First-principles data

With rev-vdW-DF2, we obtain for a (112̄0)-oriented surface of Br3 Li1 Sn1 [R3c] (14.4 Å film) an ionization potential of 6.61 eV.